- Na2PbGeTe2Se2 [Fmm2, No. 42]: rev-vdW-DF2 (remark: doubtful: it includes the strain energy of another functional's geometry) energy relative to the composition-weighted average of Na2PbGeSe4 and Na2PbGeTe4 in their Cm forms 0.300 meV/atom